| formula | space group | system | theory | remark | result | lab value |
|---|---|---|---|---|---|---|
| Be₂SrN₂ | #127 | - | r²SCAN | - | magnetic moment 0.00 μB per atom | - |
| VMn₂O₆ | #4 | - | r²SCAN+U | - | formation energy per atom -2.06 eV per atom | - |
| KSb | #20 | - | HSEsol | - | calculated band gap 1.04 eV | KSb (P21/c): band gap 0.9 eV |
| Cs₂PaO₂F₅ | #1 | - | HSE | - | calculated band gap 4.13 eV | - |
| BaSe | #63 | gap: G0W0, wavelength: 589, thickness: 500 | an independent-particle absorption spectrum (r²SCAN+rVV10, shifted to G0W0's gap) | - | constringence 15.3 | - |
| Bi₃O₄Cl | #15 | - | GGA-PBE | - | crystallographic density Dx 7.57 g/cm^3; atomisation energy per atom 3.92 eV per atom | - |
| ReRuO₄ | #109 | - | r²SCAN | the magnetic order is undecided | maximum atomic magnetic moment μ_max 0.24 μB; net magnetization 0.14 T; magnitude of the spin polarization at the Fermi level 43 %; energy by which FM order is favored over the best competing order 0.0 meV per magnetic atom | - |
| CrAgCs₂Cl₆ | #225 | - | r²SCAN+rVV10 | - | magnetic moment 0.00 μB per atom | - |
| C₃S₂Cl₄ | #2 | - | r²SCAN+D4 | - | crystallographic density Dx 2.05 g/cm^3; E_hull (compound itself excluded from the hull) 141 meV/atom | - |
| KSbS₂ | #9 | - | r²SCAN+rVV10 | - | formation energy per atom -0.84 eV per atom | - |
| SmSbSe | #129 | - | r²SCAN+rVV10 | - | cell volume per atom 26.0 Å^3/atom | - |
| MoFeO₄ | #113 | - | r²SCAN+U | - | cell volume per atom 10.9 Å^3/atom | - |
| Cs4ZrSe4 | P-421c | - | GGA-PBE | - | cell volume per atom 45.2 Å^3/atom | - |
| Sr2YbNbO6 | P21/c | - | r²SCAN | - | calculated Eg^dir 1.05 eV | - |
| VTi₂H₆ | #139 | - | GGA-PBE | - | magnetic moment 0.00 μB per atom | - |
| AlCe₂Ge₂ | #127 | - | r²SCAN | - | formation energy per atom -0.73 eV per atom | - |
| IrNi₃TmB₄ | #31 | - | GGA-PBE | 4f moments left out | magnetic moment 0.00 μB per atom | - |
| Pb₆UY | #123 | - | r²SCAN | - | crystallographic density Dx 11.32 g/cm^3; E_hull (compound itself excluded from the hull) 7 meV/atom; atomisation energy per atom 3.56 eV per atom; density of states at the Fermi level 0.64 per eV per atom | - |
| BaSrLuTaO6 | I-4 | (001) surface, against: Si | r²SCAN | - | IP from the functional used for the slab 4.90 eV; χ (same functional as the slab calculation) 0.73 eV | - |
| Pt₄SrRb | #65 | - | r²SCAN | - | crystallographic density Dx 11.63 g/cm^3; density of states at the Fermi level 0.32 per eV per atom | - |
| OsCu₂Na₃O₆ | #12 | - | r²SCAN | - | E_hull (compound itself excluded from the hull) 19 meV/atom | - |
| Al₃BO₆ | #31 | - | r²SCAN+U | - | calculated Eg^dir 6.92 eV | - |
| Pt₃Ni₂Th | #44 | - | r²SCAN | - | crystallographic density Dx 15.84 g/cm^3; E_hull (compound itself excluded from the hull) 90 meV/atom; atomisation energy per atom 6.06 eV per atom; density of states at the Fermi level 0.75 per eV per atom | - |
| SiO₂ | #152 | - | r²SCAN | - | crystallographic density Dx 2.02 g/cm^3; E_hull (compound itself excluded from the hull) 14 meV/atom; atomisation energy per atom 6.46 eV per atom | SiO2 (amorphous, silica glass): density 2.21 g/cm³; SiO2 (cristobalite): cohesive energy 1845 kJ/mol, or 6.3739 eV per atom |
| GaRh₃Sr₂ | #194 | - | r²SCAN | - | cell volume per atom 19.3 Å^3/atom | - |
| NbMg₂La₃O₉ | #164 | - | r²SCAN | - | crystallographic density Dx 6.22 g/cm^3; E_hull (compound itself excluded from the hull) 91 meV/atom; atomisation energy per atom 6.47 eV per atom | - |
| TiCs₂I₂Br₄ | #139 | - | HSEsol | - | cell volume per atom 36.5 Å^3/atom | - |
| Ca2FeNbO6 | R3 | - | PBE+U | - | maximum atomic magnetic moment μ_max 3.85 μB; net magnetization 0.00 T; energy by which FM order is favored over the best competing order -2 meV per magnetic atom | - |
| FeWC | #62 | spin-unpolarized | r²SCAN | - | crystallographic density Dx 13.83 g/cm^3; atomisation energy per atom 6.42 eV per atom; density of states at the Fermi level 0.825 per eV per atom | - |
| InY₂ | #194 | - | GGA-PBE | - | B0 54 GPa | - |
| RbB3O5 | P212121 | - | r²SCAN+rVV10 | - | crystallographic density Dx 3.05 g/cm^3; E_hull (compound itself excluded from the hull) -4 meV/atom; atomisation energy per atom 6.39 eV per atom | - |
| Be₃Cu₂S₅ | #119 | - | GGA-PBE | - | B0 88 GPa | - |